| formula | space group | method | unit-cell parameter a [Å] | unit-cell parameter c [Å] |
|---|---|---|---|---|
| CuNiPd6 | No. 123 | DFT (r2SCAN) | 3.839 | 7.648 |